First-principles data

At the HSE06 on r2SCAN geometries level, an O atom (bonded to 1 In and 2 Ga; 3.33 Å from the defect) at an O vacancy (charge +2; the missing O was bonded to 2 In and 1 Zn; nearest metals In at 2.5 Å, In at 2.5 Å, Zn at 2.6 Å, Ga at 2.7 Å and Ga at 3.4 Å) in amorphous mixed oxide of indium, gallium and zinc in the atomic proportions 2:1:1 (remark: such values missed their lab check; a learned potential made the glass) shows an electric quadrupole coupling constant C_Q of the O-17 nucleus of 6.07 MHz.
According to HSE06 on r2SCAN geometries, an O atom (bonded to 2 Ga and 1 Zn at 1.83 to 1.89 Å) in a-InGaZnO<sub>4</sub> at a low density of 5.24 g/cm³ (quenched, defect-free, sample ID 4) (remark: such values missed their lab check; a learned potential made the glass) has an electric quadrupole coupling constant C_Q of the O-17 nucleus of 4.90 MHz.
At the r2SCAN + Boltzmann transport with electron-phonon scattering level, Ir<sub>3</sub>Si [I4/mcm] (remark: this method missed its lab check) shows an electrical resistivity due to phonon scattering at 295 K, current along a of 84.2 μΩ·cm, a ρ<sub>ph</sub> along the c axis at 295 K of 62.8 μΩ·cm, an electron-phonon resistivity ρ<sub>e</sub>-ph at 295 K (inverse of the orientationally averaged conductivity) of 75.6 μΩ·cm and a carrier mean free path of the electrons at 295 K, as the ρλ product over the electron-phonon resistivity of 2.48 nm.
According to RPBE//rev-vdW-DF2, loss of one H atom from adsorbed (CH<sub>3</sub>)<sub>3</sub>CNH to the surface, forming (CH<sub>3</sub>)<sub>3</sub>CN* and H*, on Si-terminated Mo<sub>3</sub>Si(110) has a reaction barrier measured from the adsorbed reactant of 1.36 eV.
At the scalar-relativistic PBE0 level, an isolated neutral Si–In atom pair (lowest electronic state found, head-on collision, vs. center-of-mass energy) (remark: not checked against measurements) shows a distance of closest approach r<sub>0</sub> at E = 1 eV of 1.916 Å, a distance of closest approach r<sub>0</sub> at E = 3 eV of 1.793 Å, a distance of closest approach r<sub>0</sub> at E = 10 eV of 1.567 Å, a distance of closest approach r<sub>0</sub> at E = 30 eV of 1.305 Å, a distance of closest approach r<sub>0</sub> at E = 100 eV of 1.019 Å and a distance of closest approach r<sub>0</sub> at E = 300 eV of 0.789 Å.
According to rev-vdW-DF2//r2SCAN+rVV10, the reaction Mo(MeCp)(CO)2(NO) → O* + C8H7MoNO2* (Mo(MeCp)(CO)2(NO) = dicarbonyl(methylcyclopentadienyl)(nitrosyl)molybdenum) on bare C54 TiSi<sub>2</sub>(001) surface (cell footprint 1.57 nm²) (remark: r2SCAN+rVV10 missed its lab check on barriers; other bonds change too; the adsorbed molecule has a nearly broken bond; the slab has a lower form) has a reaction barrier from the adsorbed state of 0.13 eV.
At the r2SCAN ΔSCF on r2SCAN+rVV10 geometries level, an Al atom (bonded to 3 O) of gaseous triethoxoaluminium (Al(OEt)3) (in the isolated-molecule limit) (remark: its lab check passed, but lacked some of these elements) shows a shift in Al 2p3/2 core ionisation energy relative to aluminum attached to 3 Cl in AlCl<sub>3</sub> gas of -2.62 eV, an initial-state contribution to the Al 2p3/2 core-level shift relative to Al bonded to 3 Cl in gas-phase AlCl<sub>3</sub> of -2.85 eV and an Al 2p3/2 BE shift due to final-state effects, referenced to Al with 3 bonded Cl neighbors in AlCl<sub>3</sub> vapor of 0.23 eV.
At the LDA on r2SCAN+rVV10 geometries level, a free-standing (0001) film of 4 cation layers cut from wurtzite (P63mc) GaN (2×2 cell, with 3 × (F⁻ added on the positive face and H⁺ added on the negative face) per 35 Å² cell) (remark: not checked against measurements; sensitive to the arrangement of H) shows a vacuum level (VL) offset of the +P face with respect to the −P face of 3.31 eV.
At the ωB97M(2)//PBE0-D3(BJ) level, the gas-phase reaction [Ag(OMe)]2 → 2 Ag(OMe) (remark: not checked against measurements) shows a Δ<sub>diss</sub>H(298 K) of 182.6 kJ/mol.
According to PBE0-D3(BJ)//ωB97X-D3(BJ), the gas-phase dissociative ionization e⁻ + ReOF2 → ReOF⁺ + F + 2 e⁻ (remark: not checked against measurements) has a reaction threshold energy from thermochemistry at 0 K of 14.46 eV.
According to harmonic transition-state theory on r2SCAN+rVV10//rev-vdW-DF2, the reaction tmm* → CH2C(CH)CH2* + H* on N-terminated ε-TaN(10-11) (tmm: trimethylenemethane) (remark: the same calculation in rev-vdW-DF2 missed its lab check on barriers) has a log10(k<sub>1</sub>/s⁻¹), forward step, T = 200 °C of 4.1, a log10(k<sub>1</sub>/s⁻¹), forward step, T = 300 °C of 5.6, a log10(k<sub>1</sub>/s⁻¹), forward step, T = 400 °C of 6.7 and a log10 k<sub>b</sub> (s⁻¹ per site, unit coverages) at 300 °C of 2.2.
According to rev-vdW-DF2, the reaction Ir(acac)3* → Ir(CH3C(O)CC(CH3)O)(acac)2* + H* on Ir(111) precovered with 1.2 acac per nm² (1.61 nm² cell, acac: acetylacetonate) has a length of the breaking C-H bond in the transition state of 1.50 Å, an absolute value of the transition-state imaginary frequency, frozen slab of 807 cm⁻¹, a net Bader charge of the adsorbate at the transition state of -0.58 e and a zero-point energy correction to the forward activation energy of -0.15 eV.
According to DFT-r2SCAN, an In atom (bonded to 5 O; 3.84 Å from the defect) at an O vacancy holding one H (charge +1; as H on metal; the missing O was bonded to 1 Ga and 3 Zn; nearest metals Ga at 1.7 Å, Zn at 2.1 Å, Zn at 2.4 Å, Zn at 2.8 Å and Zn at 3.3 Å) in amorphous mixed oxide of indium, gallium and zinc in the atomic proportions 1:3:6 (remark: such values missed their lab check, which had only other elements; a learned potential made the glass; the sign means little, as η is near 1) has a quadrupole coupling constant C_Q of ¹¹⁵In of 177 MHz and an electric-field-gradient (EFG) asymmetry η of 0.90.
At the harmonic transition-state theory on optB88-vdW//rev-vdW-DF2 level, RuOF* → RuO* + F* on Ru(0001) precovered with 5.9 N/nm² (1.02 nm² of surface per periodic cell) (remark: the same calculation in rev-vdW-DF2 missed its lab check on clean surfaces' barriers; the barrier may be too high, as the path starts above the reactants' lowest state) shows a log10(k<sub>1</sub>/s⁻¹), forward step, T = 200 °C of 1.2, a log10(k<sub>1</sub>/s⁻¹), forward step, T = 300 °C of 3.1, a log10(k<sub>1</sub>/s⁻¹), forward step, T = 400 °C of 4.5 and a log10 k<sub>b</sub> (s⁻¹ per site, unit coverages) at 300 °C of 1.7.
At the RPBE//rev-vdW-DF2 level, the reaction N2H4(g) → 2 H2(g) + N2(g) (remark: not checked against measurements) shows a reaction energy from total electronic energies of -0.40 eV, a free energy of reaction, ΔG<sub>r</sub>, at 200 °C and a partial pressure of 1 bar for each gas of -2.07 eV, a free energy of reaction, ΔG<sub>r</sub>, at 300 °C and a partial pressure of 1 bar for each gas of -2.32 eV and a free energy of reaction, ΔG<sub>r</sub>, at 400 °C and a partial pressure of 1 bar for each gas of -2.57 eV.
At the r2SCAN + Boltzmann transport with electron-phonon scattering level, BaSn [Cmcm] (cell edges c, a, b in order of increasing length) (remark: this method missed its lab check on Hall coefficients for a constant mean free path; so anisotropic that a polycrystal's value can lie far from the mean; the functionals disagree on the Hall coefficient's sign) shows a low-field ordinary Hall constant at 295 K for a field applied along the a direction (positive if hole-like) of -1.69 ×10⁻¹⁰ m³/C, a normal Hall coefficient at 295 K (low field along b, negative for n-type conduction) of 84.0 ×10⁻¹⁰ m³/C, an ordinary weak-field Hall coefficient at 295 K with the field along the c axis (negative for electron-like carriers) of -14.2 ×10⁻¹⁰ m³/C, a direction-averaged ordinary low-field Hall coefficient R<sub>H</sub> at 295 K (negative for electrons) of 22.7 ×10⁻¹⁰ m³/C and a Hall mobility μ<sub>H</sub> limited by electron-phonon scattering (T = 295 K, from orientationally averaged quantities) of 34 cm2/V·s.